{"formula": "a-Al2SiO5", "case": "reaction Al-O + HCl → Al-Cl + H-O of one molecule with one Al-O bond, after reaction at a representative 1.75 Å Al–O bond, attacked Al with 4 O neighbours, leaving O with 1 Si and 2 Al at 116°, 150° to the bond", "xc": "r2SCAN+rVV10", "remark": "a learned potential made the glass; other bonds change too; the attacked bond doesn't fully break", "Bader charge on the attacked Al atom [e]": 2.48, "Bader charge on the leaving O atom [e]": -1.57, "QTAIM charge of the molecule's Cl atom [e]": -0.82, "Bader charge q(H) of the transferred atom [e]": 0.67}
{"formula": "amorphous LaAlO3", "case": "reaction Al-O + NH3 → Al-NH2 + H-O of one molecule with one Al-O bond, at one 1.79 Å bond picked as typical, with the attacked Al bonded to 4 O, and the leaving O to 2 Al and 1 La at angles of 93° and 126° to the bond, with the molecule beside it, before it reacts", "xc": "r2SCAN+rVV10", "remark": "a learned potential made the glass; other bonds change too", "Bader charge on the attacked Al atom [e]": 2.47, "Bader charge on the leaving O atom [e]": -1.63, "QTAIM charge of the molecule's N atom [e]": -1.46, "Bader charge q(H) of the transferred atom [e]": 0.53}